DFT results

| compound | space group | case | theory | remark | defect formation energy [eV] |
|---|---|---|---|---|---|
| ZnMnSiO5 | P-1 | neutral Mn-on-Zn antisite, 32-atom cell, from the pure elements | r2SCAN+rVV10 | not the ground state | -0.86 |
| Ir2Zn2B | P4/mbm | neutral Ir vacancy, 40-atom cell, from the pure elements | optB88-vdW | doubtful: it includes the strain energy of another functional's geometry | 1.10 |
| Zr6FeBi2 | P31m | neutral Zr-on-Bi antisite, 27-atom cell, from the pure elements | r2SCAN | - | 2.12 |
| YAgS$_2$ | #156 | neutral sulfur antisite on the silver site, vs. pure elements, 36 atoms/cell | HSE06 | doubtful: it includes the strain energy of another functional's geometry | 2.17 |
| HfTaB$_4$ | #191 | neutral tantalum antisite on the hafnium site, vs. pure elements, 54 atoms/cell | r2SCAN+SOC | doubtful: it includes the strain energy of another functional's geometry | 1.33 |
| GdAl$_3$C$_3$ | #194 | neutral carbon antisite on the aluminum site (3-fold site), vs. pure elements, 42 atoms/cell | HSE06 | doubtful: it includes the strain energy of another functional's geometry | 4.75 |
| SrAu$_{10}$Zn$_2$ | #2 | neutral zinc antisite on the gold site (site 2 of 6), vs. pure elements, 26 atoms/cell | r2SCAN | - | -0.47 |
| BaScV$_2$O$_8$ | #164 | neutral native barium interstitial, vs. pure elements, 36 atoms/cell | PBEsol | doubtful | -9.25 |
| In$_6$AlSb$_7$ | #119 | neutral vacant indium site (site 3 of 3), vs. pure elements, 28 atoms/cell | HSE06 | doubtful: it includes the strain energy of another functional's geometry | 3.38 |
| VRh$_2$Pt | #40 | neutral vacant rhodium site (next to 2 Pt, 6 Rh and 4 V), vs. pure elements, 32 atoms/cell | r2SCAN | - | 2.14 |
| Ta2NbMoB4 | Amm2 | neutral B vacancy (site 2 of 3), 24-atom cell, from the pure elements | SevenNet-l3i5 (machine-learned potential) | - | 1.60 |
| InGa$_2$AlAs$_4$ | #82 | neutral native indium interstitial, vs. pure elements, 40 atoms/cell | r2SCAN | - | 4.23 |
| Co$_2$PtNiAl$_4$ | #166 | neutral aluminum antisite on the platinum site, vs. pure elements, 32 atoms/cell | TM | doubtful: it includes the strain energy of another functional's geometry | 2.44 |
| hexagonal CsMgBr3 (cesium magnesium bromide) | P63/mmc, No. 194 | neutral Br self-interstitial (Br_i), supercell size: 30 atoms, reference: pure elements | r2SCAN+D3(BJ) | doubtful: it includes the strain energy of another functional's geometry | 1.09 |
| TaPtSSe$_3$ | #156 | neutral vacant selenium site (site 3 of 3), vs. pure elements, 24 atoms/cell | PET-MAD-S 1.6 (machine-learned potential) | doubtful: it includes the strain energy of another functional's geometry | 2.14 |
| PtPdSi$_2$ | #11 | neutral vacant platinum site, vs. pure elements, 32 atoms/cell | PBEsol | - | 2.36 |